Calculated properties

SCAN run on NbS [P6̄m2, no. 187], tantalum substituting for niobium (Ta_Nb), dopant: Ta, 25% finished: electronic DOS in a window of about ±0.4 eV centered on the Fermi energy = 0.568 states/eV per atom
MACE-MPA-0 (machine-learned potential) run on ZrSiC₂ [P6₃mc, no. 186], (101̄0) surface, 11.7-Å-thick slab (remark: doubtful: the cells may differ in a second way, such as a distortion that only some of them made, so their differences needn't come from the stated change) finished: surface energy = 0.81 J m⁻²